First-principles data

- Fe6Co2MnNi (P4mm): DFT (PBEsol) formation energy per atom 0.04 eV atom⁻¹
- VCrN (P-31m, trigonal): SevenNet-l3i5 (machine-learned potential) formation energy per atom -0.72 eV atom⁻¹
- CdIr2Ga2 (P4/mbm, tetragonal): hybrid DFT (HSE06) (remark: doubtful: it includes the strain energy of another functional's geometry) formation energy per atom -0.42 eV atom⁻¹
- MnMoP2 (P63/mmc): WC (remark: doubtful: it includes the strain energy of another functional's geometry) formation energy per atom -0.66 eV atom⁻¹
- Cd3Be3Se2Te4 (Cm, monoclinic): DFT (PBEsol) formation energy per atom -0.41 eV atom⁻¹
- SrY2S3 (P-3m1), P3m1 order with 17% unlike pairs: DFT (PBEsol) formation energy per atom -2.16 eV atom⁻¹
- C4H5N3S (P-1, triclinic): rVV10 formation energy per atom -0.05 eV atom⁻¹
- TiPt3Al5 (Imm2): WC (remark: doubtful: it includes the strain energy of another functional's geometry) formation energy per atom -0.79 eV atom⁻¹